a shorted capacitor of polar (Pca21) HfO2 (001) between W-ended WN(0001) electrodes, 8 cation planes thick, NiAs-type WN strained to fit the film, abrupt single-domain model, polarization counted from cubic fluorite by PBEsol on r2SCAN+rVV10 geometries (remark: the same calculation in HSE06 missed its lab check; the electrode is strained by up to 6.7%) → electron barrier height for polarization directed away from the interface 1.39 eV, electron injection barrier at the electrode to which the polarization points 1.77 eV, E<sub>F</sub> − E<sub>V</sub> at the interface that the polarisation points away from 3.01 eV, p-type Schottky barrier with polarisation pointing towards the interface 2.62 eV
gas-phase reaction Al(CH2CHCH2)I2 → Al(CH2CHCH)I + HI by r2SCAN-D4//PBE0-D3(BJ) (remark: the same calculation in ωB97M-V missed its lab check on main-group barriers; the saddle lies below the separated products) → ΔH‡ at 298 K for one step 213.6 kJ mol⁻¹
bixbyite In<sub>2</sub>O<sub>3</sub> [No. 206], native O interstitial (O<sub>i</sub>), net spin 1 μB at charge -1 and 0 μB at charge -2 by r²SCAN (remark: one charge is never the lowest (negative U); such barriers missed their lab check, and real ones can be far lower) → classical barrier for electron capture at charge state -1 (configuration-coordinate diagram) 0.16 eV, Marcus barrier for electron capture in charge state -1 0.14 eV
α-cristobalite SiO<sub>2</sub>(101) with 4.9 Q³ silanols/nm², N atom (in C4H15HfN2O3Si; bonded to 2 C and Si) of the adsorbed product of the step Hf-O-H* + SiH(NMe2)3 → Hf-O-SiH(NMe2)2* + HNMe2 (earlier: HfCl4 binds at O-H and loses Cl as HCl, then H2O replaces the grafted group's Cl with OH, releasing HCl (three times)), coverage 0.61 per nm² by r2SCAN ΔSCF on r2SCAN+rVV10 geometries (remark: its lab check passed, but had no case like this; the product may have lower forms) → binding energy E<sub>b</sub> of the nitrogen 1s level with respect to the vacuum level of the surface without adsorbates (calibrated to one measured line) 404.31 eV
P–Ta pair (neutral atoms, isolated), lowest electronic state found, head-on collision, by centre-of-mass energy by scalar-relativistic LDA (remark: not checked against measurements; lacks spin-orbit coupling, which matters here) → minimum interatomic separation R<sub>min</sub> in a collision at 1 eV 1.634 Å, minimum interatomic separation R<sub>min</sub> in a collision at 3 eV 1.589 Å, minimum interatomic separation R<sub>min</sub> in a collision at 10 eV 1.476 Å, minimum interatomic separation R<sub>min</sub> in a collision at 30 eV 1.288 Å, minimum interatomic separation R<sub>min</sub> in a collision at 100 eV 1.033 Å
bilayer of α-In2Se3 (fourfold side up) on α-In2Se3 (fourfold side down) in AbBcA AcBbA stacking, at -4% biaxial strain, sites lettered from the bottom, anions in capitals by optB86b-vdW (remark: not checked against measurements; a layer's own planes slip at some shifts, so it may keep its form only by symmetry; sensitive to the choice of valence shells) → stacking energy with respect to AbBcA BaCcB 90.26 meV per unit cell, vertical separation between the closest atomic planes of neighboring layers 3.737 Å
H-free amorphous silicon oxycarbide with 9 at.% C (Si<sub>42</sub>C<sub>10</sub>O<sub>64</sub> model), one H2 molecule, at one cell's bottleneck, in a ring of 7 Si and 7 O atoms, centred 2.3 Å from the nearest atom of the undisturbed glass, closest contact H to O 2.21 Å by PBE0-D3(BJ) on r2SCAN+rVV10 geometries (remark: not checked against measurements; the glass is a bond-switching model) → activation energy for permeation, from the gas phase to the top of the easiest path through the glass 0.18 eV, percolation barrier for diffusion through the glass, measured from the deepest site 0.33 eV
diamond cubic Si [No. 227], Ge at a substitutional site complexed with Li in an interstitial position (Ge<sub>Si</sub>–Li<sub>i</sub>), charge +1, atom: Si with 3 Si at 2.35 to 2.39 Å, 1 Ge at 2.44 Å and 1 Li at 2.76 Å, 2.4 Å from the defect by PBEsol ΔSCF on r2SCAN geometries (remark: such values missed their lab check; one k-point can split like atoms by about 0.3 eV; the frozen core may make Si's shifts 10 to 20% too large) → E<sub>B</sub>(Si 2p) − E<sub>B</sub>(Si 2p, perfect crystal) 0.41 eV
regular O atom near the a-Al<sub>2</sub>O<sub>3</sub>/a-InGaZn<sub>4</sub>O<sub>7</sub> interface, 3.0 Å into the amorphous Al2O3 from interface 1, total charge +1, reaction: O-H → H on another O, sought towards the channel's middle by r²SCAN (remark: one path at one site in one model; only H's modes are counted, with one too many at the saddle; not checked against measurements) → ZPE correction to E<sub>a</sub>,fwd with ordinary hydrogen (protium) 0.001 eV, zero-point correction to the forward migration or reaction barrier for ²H 0.001 eV, change in reverse barrier height due to zero-point energy, H case -0.002 eV, ΔZPE‡_rev (D) -0.002 eV, ΔE<sub>ZPE</sub> (reaction, H) 0.004 eV, reaction ZPE change, products minus reactants, with D 0.003 eV
MoOBr<sub>3</sub>(ads) → MoOBr<sub>2</sub>(ads) + Br(ads) on Si-terminated tetragonal MoSi<sub>2</sub>(112) by r2SCAN+rVV10//rev-vdW-DF2 (remark: this method puts whole depositions too far uphill) → ΔE of reaction with adsorbates at infinite separation -0.62 eV
free-standing (001) slab of tetragonal (P42/nmc) ZrO<sub>2</sub> with 4 cation layers, indexed on a 3.6 × 3.6 × 5.2 Å cell, with 2 H2O taken up on each face per 26 Å² cell by r2SCAN on r2SCAN+rVV10 geometries (remark: not checked against measurements) → parent-crystal ΔE vs. bulk monoclinic (P21/c) 79.8 meV per cation
tetragonal GeO<sub>2</sub>, Ge vacancy (VGe), charge 0, spin 1, about Cs symmetry, nucleus: O with 3 Ge at 1.85 to 1.94 Å, 3.7 Å from the atom with the most spin, mean of 2 alike by DD-PBE0 on HSE06 geometries (remark: a lower, rearranged state exists; the state is in doubt; the ground state is unsure) → isotropic hyperfine parameter a for ¹⁷O -1.94 MHz, ¹⁷O axial hyperfine parameter b with A∥ = a + 2b -1.32 MHz, ¹⁷O quadrupolar coupling constant C<sub>Q</sub> 7.78 MHz, local spin population from Voronoi analysis 0.012 electrons
aqueous cleavage of the Ge-Ge bond of GeH3-GeH3 (a cluster model of germanium) by HF2⁻, 3 further explicit waters, etchant at 1 mol/L, direct path with no adduct by B3LYP-D4/C-PCM (remark: this method missed its lab check; rough, as its top isn't a saddle; ωB97M-V's barriers for Ge and SiGe are far above those from measured etch rates) → G(top) − G(bottom) at 25 °C for the two points that set the ωB97M-V barrier 160.2 kJ mol⁻¹
anatase TiO<sub>2</sub> supercell of 16 formula units with 1 Ti replaced by Mg and 1 O vacancy, lowest arrangement found, stress-free, space group Pm, the ideal anatase cell's axes a ≤ b by r2SCAN+rVV10 (remark: not checked against measurements) → a-axis lattice constant 3.765 Å, unit-cell edge length b 3.794 Å, cell length c 9.660 Å, cell volume divided by the number of formula units 34.50 Å^3, max(abs(α − 90°), abs(β − 90°), abs(γ − 90°)) 0.3 deg
4H-SiC [No. 186], B-on-C substitution complexed with O in an interstitial position (B<sub>C</sub>–O<sub>i</sub>), 4H polytype, charge 0, spin 1/2, on the hexagonal site of C, about Cs symmetry, nucleus: C with 4 Si at 1.86 to 1.90 Å, 3.0 Å from the atom with the most spin, mean of 2 alike by r2SCAN on HSE06 geometries (remark: this charge is never the stable one; in a test radical the isotropic part was over 25% off the all-electron value) → carbon-13 contact hyperfine coupling 20.3 MHz, axial component b of the carbon-13 hyperfine tensor (A∥ = a + 2b) 3.54 MHz
reaction Mo(CH3C(CH2)(CH3)N)((CH3)3CN)Cl2* → Mo((CH3)3CN)Cl2* + CH3C(CH2)(CH3)N* on Mo(110) by rev-vdW-DF2 (remark: the barrier may be far too high, as the path may not begin at the reactant's lowest pose; further bonds break past the saddle) → TS Mo···N distance (bond cleavage) 2.90 Å, magnitude of the TS imaginary frequency with the slab atoms held fixed 87 cm-1, transition-state net Bader charge of the adsorbate -2.63 e, ΔZPE‡ (forward) -0.03 eV